{"formula": "bixbyite indium sesquioxide", "sg": "Ia-3", "case": "point defect Au(In), charge 0, on the In site with 6 O at 2.13 to 2.23 Å", "xc": "DFT (r2SCAN)", "remark": "such values missed their lab check, which had only other elements", "initial-state In 3d core-level binding-energy shift relative to the perfect crystal, averaged over 2 atoms 3.3 Å from the defect center [eV]": 0.18, "initial-state In 3d core-level binding-energy shift relative to the perfect crystal, averaged over 4 atoms 3.5 Å from the defect center [eV]": -0.12, "initial-state In 3d core-level binding-energy shift relative to the perfect crystal, averaged over 2 atoms 3.7 Å from the defect center [eV]": 0.11, "In 3d binding energy shift relative to defect-free bulk in the initial-state approximation (single atom 3.8 Å from the defect centre) [eV]": 0.08, "initial-state In 3d core-level binding-energy shift relative to the perfect crystal, averaged over 2 atoms 3.9 Å from the defect center [eV]": -0.20}